First-principles data

AlVO4 [F-43m] by DFT (PBEsol) => shear modulus (Hill average) 22.73 GPa, Young's modulus (Hill average) 63.38 GPa, elastic constant C11 118.8 GPa, elastic constant C12 90.74 GPa, elastic constant C44 31.40 GPa
ordered Hg0.6Zn0.4S [Imm2] by DFT (PBEsol) => lowest optical phonon at the zone centre (negative if imaginary) 24.88 cm⁻¹, mean lattice thermal conductivity at 300 K 1.591 W/(m K), mean lattice thermal conductivity at 300 K with a single isotope of each element 1.609 W/(m K)
Ti2Mo2N3 [I4/mmm] by DFT (PBEsol) => bulk modulus 307 GPa
iridium aluminum germanide Ir2Al2Ge [P-3m1] by DFT-LDA (remark: doubtful: it includes the strain energy of another functional's geometry) => formation energy -0.6 eV per atom
RuCuBi2O6 [R3] by HSE06 hybrid DFT (remark: not the ground state; doubtful) => theoretical band gap 1.0 eV
MgYScAu2 intermetallic [I-4m2] by SevenNet-0 (machine-learned potential) => formation energy -0.6 eV per atom
La4Pd2Zn2BC [I4/mmm], -2.4% uniaxial strain along [100] by DFT (PBEsol) (remark: without LO-TO splitting) => highest zone-center phonon 800 cm⁻¹
francium potassium tantalum oxide FrK2TaO4 [I-42m] by DFT (PBEsol) => volume 22 Å³ per atom
CuAuAgPSe4 [I-4] by DFT (PBEsol) => volume 23 Å³ per atom
MgHfRuRh intermetallic [F-43m] by DFT (PBEsol) => elastic Debye temperature 363.6 K
LaAg2Ga2 intermetallic [I4/mmm] by r2SCAN meta-GGA => density of states within about 0.2 eV of the Fermi level 0.498 states/eV per atom
copper zinc indium selenide Cu2ZnIn2Se5 [Cm] by DFT (PBEsol) => bulk modulus 63 GPa
Mg2Pb2SSe3 [P3m1] by HISS (remark: without LO-TO splitting) => highest zone-center phonon 324 cm⁻¹
ordered Mg0.5Zn0.5Se [Pmn21] by DFT (PBEsol) => bulk modulus 42 GPa
La3GeS2 [P-3m1] by PET-OMAD-S (machine-learned potential) => formation energy -1.6 eV per atom
HgB2C8As8 [P-3m1] by r2SCAN meta-GGA (remark: doubtful: it includes the strain energy of another functional's geometry) => formation energy 1.3 eV per atom